Calculated properties

Compound & Functional & Remark & Transition-state energy relative to the adsorbed reactant [eV] \\
\hline
the reaction CH2C* → CH2* + C* on Mo(321) & rev-vdW-DF2 & this method missed its lab check & 1.14 \\
decomposition of surface-bound CCH2CH2C to surface-bound CCH2CHC and hydrogen adatom on Ru(0001) & optB88-vdW//rev-vdW-DF2 & the same calculation in rev-vdW-DF2 missed its lab check & 0.59 \\